Computed values

YSc4Ru5 (space group P4/mmm); MACE-MPA-0 (machine-learned potential); V/N 17 Å³/atom
Co₈Sn (space group I4/mmm), ferromagnetic configuration; WC; magnetic moment 1.2 μ_B/atom